compound & symmetry & system & method & result \\
\hline
YPt2GaSi & P4/nmm & (100) surface, 6.2 Å film & r²SCAN & work function 4.16 eV \\
hafnium nickel silicide Hf$_{4}$NiSi & P4/mcc & - & r²SCAN & heat of formation -0.52 eV per atom \\